First-principles data

Cs2PbCl2F2 in I4/mmm / r2SCAN+rVV10 / nearest neighbours (Pb–F) 2.43 Å / nearest neighbours (Pb–Cl) 2.89 Å / nearest neighbours (Cs–F) 3.30 Å